## Gd3Y5O12 in P1, interstitial Sr
r2SCAN results
Eb of one added Sr atom: -4.19 eV
relaxation volume of one Sr interstitial: 19.6 Å³
Sr-induced change in net cell magnetic moment (one atom added): 0.00 μ_B